When an interstitial P atom in cubic BAs [F4̄3m, No. 216] (charge +1) is calculated with DFT (PBEsol) (remark: from a small supercell, whose images affect the defect strongly), the d(P–B) to the closest B atom is 1.79 angstrom, the bond-stretching force constant k between P and its nearest B neighbor is 21.8 eV/Å², the phosphorus–arsenic distance for the 2 closest arsenic neighbors is 2.23 angstrom, the P–As bond-stretching force constant (2 nearest As neighbours) is 11.3 eV/Å², the interatomic distance r(P–B) to the 2nd through 3rd closest B atoms is 2.52 angstrom and the radial force constant kr between P and each of the 2nd to 3rd closest neighbouring B atoms is 1.6 eV/Å².